According to RPBE, Pd₃Se(112) (Cmcm, no. 63) has an adsorption energy of atomic hydrogen at the GGA-RPBE level of -0.14 eV, a DFT-RPBE OOH adsorption energy of 4.026 eV and a RPBE ΔΔE_ads (H − OOH) of -4.17 eV.